Simulation summary

With r2SCAN, we obtain for YZrGe in P4/nmm a volume-normalized absorption cross section of a small nanosphere in water (400–700 nm) of 14 μm²/μm³ and a volume-normalized absorption cross section of a small nanosphere in water (700–1350 nm) of 6.5 μm²/μm³.
With r2SCAN, we obtain for Cu3RuS4 in I-42m a volume-normalized absorption cross section of a small nanosphere in water (400–700 nm) of 37 μm²/μm³ and a volume-normalized absorption cross section of a small nanosphere in water (700–1350 nm) of 4.7 μm²/μm³.
Calculations on Ru2Sn3 in Pcca with r2SCAN yield a volume-normalized absorption cross section of a small nanosphere in water (400–700 nm) of 9.0 μm²/μm³ and a volume-normalized absorption cross section of a small nanosphere in water (700–1350 nm) of 2.2 μm²/μm³.
With r2SCAN, we obtain for B2Nb3Sn2Ti in P3m1 a volume-normalized absorption cross section of a small nanosphere in water (400–700 nm) of 10 μm²/μm³ and a volume-normalized absorption cross section of a small nanosphere in water (700–1350 nm) of 6.2 μm²/μm³.
Calculations on Ga3Ir4Ti in Pmma with r2SCAN yield a volume-normalized absorption cross section of a small nanosphere in water (400–700 nm) of 11 μm²/μm³ and a volume-normalized absorption cross section of a small nanosphere in water (700–1350 nm) of 4.3 μm²/μm³.
With r2SCAN, we obtain for Nb6Mn5Ru in Immm a volume-normalized absorption cross section of a small nanosphere in water (400–700 nm) of 7.1 μm²/μm³ and a volume-normalized absorption cross section of a small nanosphere in water (700–1350 nm) of 2.5 μm²/μm³.
With r2SCAN, we obtain for CaPt2Sn in P63/mmc a volume-normalized absorption cross section of a small nanosphere in water (400–700 nm) of 26 μm²/μm³ and a volume-normalized absorption cross section of a small nanosphere in water (700–1350 nm) of 6.3 μm²/μm³.
Calculations on CCo6Ti2 in Fm-3m with r2SCAN yield a volume-normalized absorption cross section of a small nanosphere in water (400–700 nm) of 7.4 μm²/μm³ and a volume-normalized absorption cross section of a small nanosphere in water (700–1350 nm) of 2.2 μm²/μm³.
With r2SCAN+rVV10, we obtain for ScTe3Zr in C2/m a volume-normalized absorption cross section of a small nanosphere in water (400–700 nm) of 15 μm²/μm³ and a volume-normalized absorption cross section of a small nanosphere in water (700–1350 nm) of 7.7 μm²/μm³.
With r2SCAN, we obtain for MgRh3Sn2 in Cmmm a volume-normalized absorption cross section of a small nanosphere in water (400–700 nm) of 18 μm²/μm³ and a volume-normalized absorption cross section of a small nanosphere in water (700–1350 nm) of 6.6 μm²/μm³.
Calculations on MgRu3Ta2 in P4/mmm with r2SCAN yield a volume-normalized absorption cross section of a small nanosphere in water (400–700 nm) of 7.9 μm²/μm³ and a volume-normalized absorption cross section of a small nanosphere in water (700–1350 nm) of 3.1 μm²/μm³.
Calculations on GaGePt4Sc2 in Amm2 with r2SCAN yield a volume-normalized absorption cross section of a small nanosphere in water (400–700 nm) of 13 μm²/μm³ and a volume-normalized absorption cross section of a small nanosphere in water (700–1350 nm) of 4.9 μm²/μm³.
Calculations on Au11MgSr in C2/m with r2SCAN yield a volume-normalized absorption cross section of a small nanosphere in water (400–700 nm) of 27 μm²/μm³ and a volume-normalized absorption cross section of a small nanosphere in water (700–1350 nm) of 3.3 μm²/μm³.
With r2SCAN, we obtain for Ca2GaSi3 in Fmmm a volume-normalized absorption cross section of a small nanosphere in water (400–700 nm) of 20 μm²/μm³ and a volume-normalized absorption cross section of a small nanosphere in water (700–1350 nm) of 7.5 μm²/μm³.
With r2SCAN, we obtain for CaHfNi4Si4 in P4/mmm a volume-normalized absorption cross section of a small nanosphere in water (400–700 nm) of 22 μm²/μm³ and a volume-normalized absorption cross section of a small nanosphere in water (700–1350 nm) of 6.5 μm²/μm³.
With r2SCAN, we obtain for LaMg5Pt2 in Immm a volume-normalized absorption cross section of a small nanosphere in water (400–700 nm) of 26 μm²/μm³ and a volume-normalized absorption cross section of a small nanosphere in water (700–1350 nm) of 3.9 μm²/μm³.
With r2SCAN, we obtain for SrPt3Au9 in C2/m a volume-normalized absorption cross section of a small nanosphere in water (400–700 nm) of 18 μm²/μm³ and a volume-normalized absorption cross section of a small nanosphere in water (700–1350 nm) of 5.1 μm²/μm³.
Calculations on IrLa2 in P-3m1 with r2SCAN+rVV10 yield a volume-normalized absorption cross section of a small nanosphere in water (400–700 nm) of 21 μm²/μm³ and a volume-normalized absorption cross section of a small nanosphere in water (700–1350 nm) of 5.9 μm²/μm³.
Calculations on tetragonal InTe with r2SCAN+rVV10 yield a volume-normalized absorption cross section of a small nanosphere in water (400–700 nm) of 5.7 μm²/μm³ and a volume-normalized absorption cross section of a small nanosphere in water (700–1350 nm) of 0.92 μm²/μm³.
Calculations on Se2Ta2Te in C2/m with r2SCAN+rVV10 yield a volume-normalized absorption cross section of a small nanosphere in water (400–700 nm) of 11 μm²/μm³ and a volume-normalized absorption cross section of a small nanosphere in water (700–1350 nm) of 5.1 μm²/μm³.
With r2SCAN, we obtain for BaYPt2 in P4/mmm a volume-normalized absorption cross section of a small nanosphere in water (400–700 nm) of 15 μm²/μm³ and a volume-normalized absorption cross section of a small nanosphere in water (700–1350 nm) of 7.9 μm²/μm³.
With r2SCAN+rVV10, we obtain for As2AuBa2Ni in P-6m2 a volume-normalized absorption cross section of a small nanosphere in water (400–700 nm) of 19 μm²/μm³ and a volume-normalized absorption cross section of a small nanosphere in water (700–1350 nm) of 7.4 μm²/μm³.
With r2SCAN, we obtain for Sr2GaTiO6 in Fm-3m a volume-normalized absorption cross section of a small nanosphere in water (400–700 nm) of 1.2 μm²/μm³ and a volume-normalized absorption cross section of a small nanosphere in water (700–1350 nm) of 16 μm²/μm³.
With r2SCAN, we obtain for ordered IrIn0.2Ga0.8 in P4/mmm a volume-normalized absorption cross section of a small nanosphere in water (400–700 nm) of 16 μm²/μm³ and a volume-normalized absorption cross section of a small nanosphere in water (700–1350 nm) of 6.2 μm²/μm³.